* wurtzite AlN [P63mc], Co on Al's site, neutral, 4 unpaired electrons: hybrid DFT (HSE06) nearest-neighbor Co–N distance 1.92 Å, radial force constant of the shortest Co–N pair 7.7 eV/Å², cobalt–nitrogen separation for the 2nd to 3rd closest neighbouring nitrogen atoms 1.94 Å, radial force constant kr between Co and each of the 2nd to 3rd closest neighbouring N atoms 7.0 eV/Å², distance between Co and its 4th closest N neighbour 1.96 Å, bond-stretching force constant k between Co and its 4th closest N atom 5.9 eV/Å²